Computed values

- rhombohedral lithium osmate (R-3c, No. 167), -1.5% equibiaxial strain in (0001): GGA-PBE strain normal to the (0001) plane 1.822 %
- hexagonal ZrTiC2 (P-6m2, No. 187): PET-OMAD-S (machine-learned potential) (remark: without LO-TO splitting) highest zone-center phonon 628 cm-1
- tetragonal SrCaZr2O6 (I-42m, No. 121): MACE-MPA-0 (machine-learned potential) lowest optical phonon at the zone centre (negative if imaginary) -134.9 cm⁻¹
- HfZr2TiO8 (I-42m): GGA-PBEsol electron effective mass 2.89 m_e
- Ba2PNbO6 (P4/mmm): SCAN density of states within about 0.2 eV of the Fermi level 0.061 states/eV per atom
- rhombohedral Ag2TaNbO6 (R-3, No. 148), uniaxial [0001] strain of +2%, laterally clamped: GGA-PBEsol calculated band gap 1.35 eV
- HfTaNi6 (P-6m2), -1% biaxial strain in the (11-20) plane: PW91 density of states within about 0.2 eV of the Fermi level 0.463 states/eV per atom
- Ta6Mn4Al5 (P42/mnm): GGA-PBE formation energy -0.11 eV/atom